Computed values

[PBEsol] AlZn₂Au₄Mg (101̄0) [R3̄m], 5.2 Å thin film: work function = 4.65 eV
[r²SCAN] Hf2Au2In [P42/mnm], (100) surface, 11.2 Å film: work function = 4.27 eV